Q: What does DFT (PBE) give for Ruddlesden-Popper distrontium titanate?
A: The highest phonon frequency as q → 0 including the nonanalytic term is 688 cm⁻¹.